Computed values

Formula	Case	Method	Remark	Shortest pseudocubic lattice parameter [angstrom]	Length of the middle pseudocubic axis [angstrom]	Longest pseudocubic lattice parameter [angstrom]
monoclinic HfO₂, space group P21/c, with Ca on 3.12% and W on 3.12% of cation sites	stress-free, one quasi-random Hf30CaWO64 cell	HSE06	not checked against measurements	5.133	5.176	5.306
t-phase HfO₂ (space group P42/nmc) with 6.25 cation% Ba and 12.5 cation% Ta	stress-free, one quasi-random Hf26Ta4Ba2O64 cell	LDA	not checked against measurements; the tetragonal cell is distorted, and is tetragonal only on average; the atoms moved further after the cell was relaxed, which leaves some stress	5.056	5.094	5.143
antipolar orthorhombic (Pbca) ZrO2 with La on 6.25% of the cation sites and compensating vacancies on 1.56% of the O sites	clamped to the polar phase's (111) plane at +1% biaxial strain, in its own lowest orientation, one quasi-random Zr30La2O63 cell	r2SCAN	not checked against measurements	5.100	5.157	5.321